## trigonal YbCrMnBi₂ (P3m1)
SCAN results
remark: 4f moments left out
magnetic moment: 0.1 μB/atom

## PbSiP2 (R3m), at 1 GPa
PET-OMAD-S+D3(BJ) (machine-learned potential) results
volume: 23 Å³/atom

## hexagonal Ru₅Co (P-6m2)
PBEsol results
remark: doubtful
magnetic moment: 0.2 μB/atom

## tetragonal Ba₂TaSnO₆ (P4/mmm)
PBE results
remark: doubtful
density of states within about 0.2 eV of the Fermi level: 0.099 states/eV per atom